First-principles data

Task: estimate the DFT-r2SCAN result for an O atom (bonded to 2 In and 1 Ga; 1.70 Å from the defect) at interstitial H (charge -1; as a hydroxyl; nearest metals Zn at 2.5 Å, Zn at 2.6 Å, In at 2.6 Å, In at 2.8 Å and Ga at 2.9 Å) in amorphous-phase InGaZnO4 (remark: such values missed their lab check; a learned potential made the glass; metals trap two of the electrons, and in HSE06 such forms are almost never as stable as charge +1; includes a lasting rearrangement of the glass).
Answer: electric quadrupole coupling constant C_Q of the O-17 nucleus 3.26 MHz and η (EFG) 0.44